Computed values

crystal, symmetry, case, method, result
HfTaN, "P4/nmm, No. 129", "Ta-site Bi (Bi_Ta), 1 in 8", GGA-PBEsol, density of states within about 0.4 eV of the Fermi level 0.503 states/eV per atom
Pd3Ni7, "P-6m2, No. 187", "Ni-site Fe (Fe_Ni) (site 2 of 4), 4.76% Fe", r²SCAN, density of states within about 0.4 eV of the Fermi level 1.218 states/eV per atom; spin polarisation near the Fermi level -63.92 %; net spin moment of the cell 21.39 μB; largest spin moment on one atom 3.242 μB
BaGe3, "I4/mmm, No. 139", -, r2SCAN+SOC, density of states within about 0.4 eV of the Fermi level 0.405 states/eV per atom
Sr2MoAlO6, "Fm-3m, No. 225", -, LDA, density of states within about 0.4 eV of the Fermi level 0.399 states/eV per atom; spin polarisation near the Fermi level 28.61 %; largest spin moment on one atom 0.514 μB
Ru3Ir2Co5, "P3m1, No. 156", "Co-site Fe (Fe_Co) (site 1 of 5), 20% Fe", GGA-PBEsol, density of states within about 0.4 eV of the Fermi level 1.123 states/eV per atom; spin polarisation near the Fermi level -15.20 %; largest spin moment on one atom 2.600 μB
Ti6Ir7Al16, "Fm-3m, No. 225", "Al-site Ni (Ni_Al) (13-fold site), 1 in 16", r²SCAN, density of states within about 0.4 eV of the Fermi level 0.577 states/eV per atom
Ti2Si3, "Fmmm, No. 69", "Si-site As (As_Si) (site 1 of 2), 1 in 18", GGA-PBEsol, density of states within about 0.4 eV of the Fermi level 0.372 states/eV per atom
Nb6SnGeC2, "Amm2, No. 38", -, vdW-DF, density of states within about 0.4 eV of the Fermi level 0.517 states/eV per atom
La2ScZrAs4, "P2/m, No. 10", "neutral La monovacancy (V_La) (site 1 of 2), 32-atom cell", HSE06, density of states within about 0.4 eV of the Fermi level 0.129 states/eV per atom
Sr2Ca3LaTe6, "C2/m, No. 12", "Sr-site K (K_Sr), 1 in 6", vdW-DF2, density of states within about 0.4 eV of the Fermi level 0.451 states/eV per atom
Ni3Cu, "Cmmm, No. 65", "neutral Cu monovacancy (V_Cu), 32-atom cell", r²SCAN, density of states within about 0.4 eV of the Fermi level 1.066 states/eV per atom; spin polarisation near the Fermi level -68.45 %; net spin moment of the cell 15.16 μB; largest spin moment on one atom 0.772 μB
B8 AlP, -, -, WC, density of states within about 0.4 eV of the Fermi level 0.186 states/eV per atom
Heusler TiPd2Al, -, "Ti-site Hf (Hf_Ti), 1 in 8", LDA, density of states within about 0.4 eV of the Fermi level 0.743 states/eV per atom
D022 NbAl3, -, "Al-site In (In_Al) (site 2 of 2), 6.67% In", r²SCAN, density of states within about 0.4 eV of the Fermi level 0.167 states/eV per atom
VW, "Pm-3m, No. 221", "vanadium-site Zr (Zr_V), 1 in 16", AM05, density of states within about 0.4 eV of the Fermi level 0.931 states/eV per atom
WAl2, "Fmmm, No. 69", -, LDA (VWN), density of states within about 0.4 eV of the Fermi level 0.828 states/eV per atom